Ti₂Ir₂RhPt₃ (space group Fmmm)
functional: HSE06
volume per atom: 14.4 Å3/atom